Simulation summary

r²SCAN gives an O atom (bonded to 2 In and 1 Ga at 1.84 to 2.22 Å) in amorphous In-Ga-Zn oxide (In:Ga:Zn = 2:2:1) (defect-free, quenched sample 6) (remark: such values missed their lab check; a learned potential made the glass) a ¹⁷O quadrupolar coupling constant C_Q of 5.01 MHz and an EFG asymmetry parameter η of 0.16.